We ran r2SCAN meta-GGA on TiTa4W5(110) (P4/mmm) (6.8 Å thick layer) and found that its density of states N(E) averaged over approximately E_F ± 0.2 eV is 0.965 states/eV per atom. When Sn3AsTe2(001) (C2/m) (6.6 Å thick layer) is calculated with HISS+SOC, the density of states N(E) averaged over approximately E_F ± 0.2 eV is 0.301 states/eV per atom. When MgRh2Si (Fm-3m) is calculated with r²SCAN+D3(BJ), the density of states N(E) averaged over approximately E_F ± 0.2 eV is 0.287 states/eV per atom and the ⟨v_F⟩ is 5.030 10⁵ m/s. We ran MS-B86bl on L12-ordered AgCu3(111) (8.6 Å thick layer) and found that its density of states N(E) averaged over approximately E_F ± 0.2 eV is 0.268 states/eV per atom. We ran MVS on Pd4AuIn(010) (C2/m) (3.9 Å thick layer) and found that its density of states N(E) averaged over approximately E_F ± 0.2 eV is 0.662 states/eV per atom. We ran r2SCAN meta-GGA on MnCoGe(10-10) (P63/mmc) (3.5 Å thick layer) and found that its density of states N(E) averaged over approximately E_F ± 0.2 eV is 0.643 states/eV per atom, its near-E_F spin polarization is -31.28 % and its maximum local spin moment is 3.830 μ_B. We ran WC on YPdZn (P-62m) and found that its density of states N(E) averaged over approximately E_F ± 0.2 eV is 0.717 states/eV per atom. We ran r²SCAN+rVV10 on Ti2CoGa(110) (P4/mmm) (7.8 Å thick layer) and found that its density of states N(E) averaged over approximately E_F ± 0.2 eV is 0.893 states/eV per atom. When MgSc2Pt2 (P4/mbm) is calculated with TM (remark: doubtful), the density of states N(E) averaged over approximately E_F ± 0.2 eV is 0.832 states/eV per atom. When Hf4RhIn(110) (P4/mmm) (6.8 Å thick layer) is calculated with DFT (PBEsol), the density of states N(E) averaged over approximately E_F ± 0.2 eV is 0.969 states/eV per atom. We ran vdW-DF3-opt2 on MgScIrNi(110) (F-43m) (6.6 Å thick layer) and found that its density of states N(E) averaged over approximately E_F ± 0.2 eV is 0.516 states/eV per atom. When Ru4FeGa5 (P4/mmm) is calculated with HSE06 hybrid DFT, the density of states N(E) averaged over approximately E_F ± 0.2 eV is 0.341 states/eV per atom, the near-E_F spin polarization is -18.67 % and the maximum local spin moment is 2.598 μ_B. When Ca3Ag2(100) (P4/mbm) (4.0 Å thick layer) is calculated with vdW-DF-cx (remark: doubtful), the density of states N(E) averaged over approximately E_F ± 0.2 eV is 0.928 states/eV per atom. We ran rVV10 on Ti2PSe2 (R-3m) and found that its density of states N(E) averaged over approximately E_F ± 0.2 eV is 0.446 states/eV per atom, its shear modulus (VRH average) is 31.01 GPa, its Young's modulus (Voigt–Reuss–Hill average) is 78.14 GPa, its c11 is 146.2 GPa, its c12 is 39.03 GPa and its c13 is 23.75 GPa. We ran r2SCAN meta-GGA on rock-salt tantalum carbide(001) (6.7 Å thick layer) and found that its density of states N(E) averaged over approximately E_F ± 0.2 eV is 0.305 states/eV per atom. We ran MGGAC on SrScSb (P4/nmm) and found that its density of states N(E) averaged over approximately E_F ± 0.2 eV is 0.741 states/eV per atom. When ScV2B6 (P6/mmm) is calculated with HSE06 hybrid DFT, the density of states N(E) averaged over approximately E_F ± 0.2 eV is 0.250 states/eV per atom. When a slab model of the (001) surface of Cu3Sn (thickness ≈ 10 Å, Ti substituted for the outermost Sn) is calculated with r2SCAN meta-GGA, the density of states N(E) averaged over approximately E_F ± 0.2 eV is 0.670 states/eV per atom. We ran r²SCAN+rVV10 on cobalt distannide(101) (I4/mcm) (6.1 Å thick layer) and found that its density of states N(E) averaged over approximately E_F ± 0.2 eV is 0.647 states/eV per atom. We ran r2SCAN meta-GGA on Y2Pt2In3 (C2/m) and found that its density of states N(E) averaged over approximately E_F ± 0.2 eV is 0.665 states/eV per atom. We ran HSE06 hybrid DFT on RaN2 (C2/c) and found that its density of states N(E) averaged over approximately E_F ± 0.2 eV is 0.335 states/eV per atom. When Cu2HfP2 (P-3m1) is calculated with r²SCAN+SOC, the density of states N(E) averaged over approximately E_F ± 0.2 eV is 0.107 states/eV per atom. We ran DFT (PBEsol) on CoNbGe2(101) (P4/nmm) (13.5 Å thick layer) and found that its density of states N(E) averaged over approximately E_F ± 0.2 eV is 0.581 states/eV per atom. When LiLaGe2(001) (Pnma) (16.2 Å thick layer) is calculated with r²SCAN+SOC, the density of states N(E) averaged over approximately E_F ± 0.2 eV is 0.228 states/eV per atom. We ran HSE06 hybrid DFT on La2AuGe(110) (P4/mmm) (10.3 Å thick layer) (remark: doubtful) and found that its density of states N(E) averaged over approximately E_F ± 0.2 eV is 0.495 states/eV per atom. When PdNi2Zn3(110) (P4/mmm) (5.9 Å thick layer) is calculated with HSE06 hybrid DFT (remark: doubtful), the density of states N(E) averaged over approximately E_F ± 0.2 eV is 0.253 states/eV per atom. We ran DFT-LDA on Fe3Ni(0001) (R-3m) (6.5 Å thick layer) and found that its density of states N(E) averaged over approximately E_F ± 0.2 eV is 1.209 states/eV per atom, its near-E_F spin polarization is -55.54 % and its maximum local spin moment is 2.815 μ_B. We ran DFT (PBEsol) on Au4AgSn(100) (C2/m) (9.6 Å thick layer) (remark: doubtful) and found that its density of states N(E) averaged over approximately E_F ± 0.2 eV is 0.326 states/eV per atom. When the (10-11) surface of RhPt (R-3m) (7.0 Å film) is calculated with r2SCAN meta-GGA, the density of states N(E) averaged over approximately E_F ± 0.2 eV is 1.726 states/eV per atom. We ran r²SCAN+SOC on In2GeSTe2(110) (I4mm) (11.8 Å thick layer) (remark: doubtful) and found that its density of states N(E) averaged over approximately E_F ± 0.2 eV is 0.285 states/eV per atom. We ran r2SCAN meta-GGA on CoNiCu3 (I4mm) and found that its density of states N(E) averaged over approximately E_F ± 0.2 eV is 0.565 states/eV per atom, its near-E_F spin polarization is -47.97 % and its maximum local spin moment is 1.979 μ_B. When Ca6Zn5Ga(010) (Cmmm) (22.9 Å thick layer) is calculated with HSE06 hybrid DFT, the density of states N(E) averaged over approximately E_F ± 0.2 eV is 0.543 states/eV per atom.